Computed values

* chlorinated monoclinic HfO2(-111), with 9.2 Cl per nm², top Hf atom (originally bonded to 4 O and 3 Cl) carrying 2 SCH3 (the surface has 2 Cl fewer), 1.31 nm² cell: r²SCAN+rVV10 (remark: includes the strain of a crowded layer) Bader charge q of the hafnium atom 2.45 e, total Bader charge of the ligands -1.12 e, Δz(Hf), outward positive 2.37 Å, minimum bond length of the Hf atom to the surface 2.09 Å, number of remaining Hf–surface bonds 2
* bare (1̄11) surface of monoclinic HfO₂, top Hf atom (originally bonded to 6 O) carrying 3 HCOO (the surface has 3 H on its O atoms), 1.31 nm² surface cell: r²SCAN+rVV10 (remark: a state may be metastable) Bader charge q of the hafnium atom 2.76 e, total Bader charge of the ligands -2.26 e, Δz(Hf), outward positive 0.04 Å, minimum bond length of the Hf atom to the surface 2.06 Å, number of remaining Hf–surface bonds 5
* HfF₄(100) surface, top Hf atom (originally bonded to 6 F) carrying 3 Me2amd (the surface has 3 F fewer; Me2amd = N,N'-dimethylacetamidinate), 1.52 nm² surface cell: r²SCAN+rVV10 (remark: a state may be metastable) Bader charge q of the hafnium atom 2.65 e, total Bader charge of the ligands -1.48 e, Δz(Hf), outward positive 1.80 Å, minimum bond length of the Hf atom to the surface 2.13 Å, number of remaining Hf–surface bonds 2
* amorphous HfF4, top Hf atom (originally bonded to 6 F) carrying 1 hfac (the surface has 1 F fewer), 1.39 nm² cell: r²SCAN+rVV10 (remark: one site of one small amorphous model) Bader charge q of the hafnium atom 2.88 e, total Bader charge of the ligands -0.65 e, Δz(Hf), outward positive 0.06 Å, minimum bond length of the Hf atom to the surface 2.10 Å, number of remaining Hf–surface bonds 4